Simulation summary

Compound; Symmetry; Functional; N(E_F) including spin-orbit coupling [per eV per atom]
Pt5CdGe; P4/mmm; r2SCAN; 0.65